formula; symmetry; system; method; remark; result
Hg₂Cd₄S₃Se₃; P3m1, No. 156; -; GW (G0W0 from r2SCAN); -; calculated minimum direct band gap 0.792 eV
In₂PbCl₂Br₂; C2/m, No. 12; -; r2SCAN+rVV10; -; E_f -1.08 eV atom⁻¹
CsNaBr₂; P4/nmm, No. 129; biaxially strained by +0.75% in the (001) plane; mTASK; doubtful; hole effective mass mh* harmonically averaged over directions 1.608 m0
Nb₂GeSe₂; R3̄m, No. 166; under uniaxial strain of -3.6% in the [11̄00] direction, other dimensions fixed; DFT (LDA); doubtful: the average over energy may be far from the value at the Fermi level itself, and can even change the other way; electronic DOS in a window of about ±0.2 eV centered on the Fermi energy 0.624 states/eV per atom
Ba₂TlNbO₆; R3̄, No. 148; -0.8% [0001] uniaxial strain; DFT (LDA); doubtful; hole effective mass mh* harmonically averaged over directions 0.703 m0
Ta₂NbVC₃; Cm, No. 8; -; LAK; -; electronic DOS in a window of about ±0.2 eV centered on the Fermi energy 0.415 states/eV per atom
ZnZr₄In₅; P4/mmm, No. 123; -; PET-OMAD-S (machine-learned potential); -; lowest optical-branch frequency at the BZ center (negative for an imaginary mode) 21.12 cm⁻¹
Co₃Ni₇; Amm2, No. 38; -1% [100] uniaxial strain; DFT-PBEsol; -; cell volume per atom 10.3 Å³ per atom